DFT results

- perovskite SrTiO3 with 4 Ba for Sr in 8 formula units, one quasi-random cell, (110) film at -2% biaxial strain, space group Ama2, pseudocubic axes a ≤ b: PBEsol (remark: the same calculation in r2SCAN+rVV10 missed its lab check; for one orientation of the dopants; the cell is polar, so this may be a frozen ferroelectric's response; r2SCAN+rVV10 missed a lab check of how strain shifts anatase's soft mode; omits the quantum motion that keeps real SrTiO3 non-polar) soft-mode frequency ω$_{s}$ in the a direction 150 cm^-1, frequency of the b-polarised soft phonon 150 cm^-1, wavenumber of the soft transverse optical phonon polarised along c 104 cm^-1, fraction of the a-axis ionic permittivity due to the soft mode 0.13, relative contribution of the soft mode to the lattice dielectric constant along b 0.13, soft-mode share of the c-axis lattice permittivity 0.15
- perovskite-type SrHfO$_{3}$ in which indium replaces 1 of the hafnium atoms and fluorine replaces 1 of the oxygen atoms in 8 formula units, stress-free P1 cell, most stable ordering found, pseudocubic frame with a ≤ b ≤ c: PBEsol (remark: the same calculation in r2SCAN+rVV10 missed its lab check) soft-mode frequency ω$_{s}$ in the a direction 133 cm^-1, frequency of the b-polarised soft phonon 133 cm^-1, wavenumber of the soft transverse optical phonon polarised along c 125 cm^-1, fraction of the a-axis ionic permittivity due to the soft mode 0.11, relative contribution of the soft mode to the lattice dielectric constant along b 0.11, soft-mode share of the c-axis lattice permittivity 0.14
- anatase TiO$_{2}$ co-doped with 1 La and 1 Sb on Ti sites per 16 formula units, most stable of the configurations tested, unstressed, P1 space group, axes in the ideal anatase setting with a ≤ b: r2SCAN+rVV10 (remark: this method missed its lab check; functionals give different space groups; the cell is polar, so this may be a frozen ferroelectric's response) soft-mode frequency ω$_{s}$ in the a direction 263 cm^-1, frequency of the b-polarised soft phonon 253 cm^-1, wavenumber of the soft transverse optical phonon polarised along c 372 cm^-1, fraction of the a-axis ionic permittivity due to the soft mode 0.14, relative contribution of the soft mode to the lattice dielectric constant along b 0.24, soft-mode share of the c-axis lattice permittivity 0.11
- perovskite-type SrTiO$_{3}$ in which sodium replaces 1 of the strontium atoms and niobium replaces 1 of the titanium atoms in 8 formula units, one fully relaxed SQS supercell, Cm symmetry, a$_{pc}$ ≤ b$_{pc}$ ≤ c$_{pc}$: LDA (remark: the same calculation in r2SCAN+rVV10 missed its lab check; the cell is polar, so this may be a frozen ferroelectric's response; omits the quantum motion that keeps real SrTiO3 non-polar) soft-mode frequency ω$_{s}$ in the a direction 80 cm^-1, frequency of the b-polarised soft phonon 27 cm^-1, wavenumber of the soft transverse optical phonon polarised along c 27 cm^-1, fraction of the a-axis ionic permittivity due to the soft mode 0.15, relative contribution of the soft mode to the lattice dielectric constant along b 0.14, soft-mode share of the c-axis lattice permittivity 0.14